{"compound": "Pb3Se2I2", "space_group": "C2/m", "method": "r²SCAN+rVV10 shifted to the HSE06 gap", "long-wavelength refractive index": 3.05, "high-frequency dielectric constant": 9.28, "index of refraction at 589 nm": 3.66, "Δn (long-wavelength limit)": 0.246, "Δn at 589 nm": 0.595, "energy at which direct absorption first reaches 1 per micrometre [eV]": 1.86}
{"compound": "K4InO3", "space_group": "P-1", "method": "r²SCAN shifted to the HSE06 gap", "long-wavelength refractive index": 1.83, "high-frequency dielectric constant": 3.34, "index of refraction at 589 nm": 1.94, "Δn (long-wavelength limit)": 0.102, "Δn at 589 nm": 0.187, "energy at which direct absorption first reaches 1 per micrometre [eV]": 2.73}